reaction InCl3(g) → InCl2(g) + Cl(g); CCSD(T)//ωB97X-D3(BJ) (remark: not checked against measurements); bond dissociation energy (BDE) at 0 K 3.68 eV